Computed values

Task: estimate the HSE06 result for an interstitial Cl atom in Al$_{3}$As$_{4}$In in P$\bar{4}$3m, #215 (an ordered alloy).
Answer: d$_{min}$(Cl–Al), q = +1 2.22 Å and d$_{min}$(Cl–Al), q = -1 2.40 Å